{"formula": "CoPd", "sg": "#156", "case": "Zn-on-Co substitution (ZnCo) (site 1 of 6), 16.7% Zn-doped", "xc": "vdW-DF-C09", "near-Fermi-level density of states (DOS, window half-width ≈ 0.4 eV) [states/eV per atom]": 1.090, "spin polarization near the Fermi level [%]": -47.45, "total spin magnetic moment of the cell [μ_B]": 10.01, "largest single-site spin moment (m_max) [μ_B]": 1.807}
{"formula": "Pd2Cu", "sg": "I4/mmm", "case": "Ag substituting for Cu, 1 in 9", "xc": "DFT-HSE06", "remark": "doubtful", "near-Fermi-level density of states (DOS, window half-width ≈ 0.4 eV) [states/eV per atom]": 0.502}